Hg3S2Se (I-4m2), (100) surface, 6.3 Å film by DFT-PBEsol => conduction band minimum below the vacuum level 4.7 eV
(11-20)-oriented BaCaGa<sub>4</sub>P<sub>4</sub> surface (P-3m1), 3.9 Å film by MACE-MPA-0 (machine-learned potential) => surface energy per unit area 0.5 J/m^2
SnGeTe<sub>2</sub> (P4/mmm) by DFT-PBEsol => average volume per atom 28 Å³/atom
cubic zirconium nitride by PBE+rVV10L => density of states within about 0.2 eV of the Fermi energy 0.326 states/eV per atom, average band velocity magnitude at E<sub>F</sub> 10.34 10⁵ m/s